DFT results

formula  case  method  remark  log10 of the equilibrium constant at 25 °C  standard Gibbs energy of reaction at 25 °C [kJ/mol]
Sb(OH)3 + C6H8O7 = Sb(C6H6O7)(OH) + 2 H2O (aqueous)  ligand, in any protonation state: citrate  ωB97M-V/SMD//B3LYP-D4 with no outer waters  not checked against measurements, and ωB97M-V/SMD's mean absolute error on binding constants is 8.1 log units  5.0  -28.3